DFT results

Formula & Symmetry & Method & Hole conductivity effective mass (directional harmonic mean) [m₀] \\
\hline
MgHgZn2Te4 & R3m & DFT (r2SCAN) & 0.249 \\